{"formula": "WSSe", "case": "neutral S vacancy in a sheet, 36-atom host supercell", "xc": "PBEsol", "remark": "doubtful", "EA [eV]": 3.75}
{"formula": "SnGeTe₂", "sg": "No. 12", "case": "(112̄0) face, slab thickness = 8.6 Å", "xc": "PBEsol", "EA [eV]": 4.09}
{"formula": "SnGeSTe", "sg": "No. 8", "case": "(010) face, slab thickness = 4.2 Å", "xc": "PBE", "EA [eV]": 3.79}
{"formula": "tantalum(V) oxide (Ta₂O₅)", "sg": "No. 65", "case": "(100) face, slab thickness = 5.8 Å", "xc": "PW91", "EA [eV]": 4.13, "lab value": "Ta2O5 (phase not stated): electron affinity = 3.2 eV"}
{"formula": "In2GaAsSb2", "sg": "P3m1", "case": "(11-20) surface, 8.8 Å film", "xc": "r²SCAN", "EA [eV]": 3.88}
{"formula": "W4S5Se3", "sg": "Cm", "case": "sheet, 2 layers", "xc": "LDA", "remark": "doubtful", "EA [eV]": 3.69}
{"formula": "Cs3Rb3Cl3IBr2", "sg": "Cmm2", "case": "(100) surface, 8.7 Å film", "xc": "PBE", "EA [eV]": 0.59}
{"formula": "InGaSe₂", "case": "neutral In-on-Ga antisite defect in a sheet, 48-atom host supercell", "xc": "r²SCAN", "remark": "doubtful", "EA [eV]": 3.53}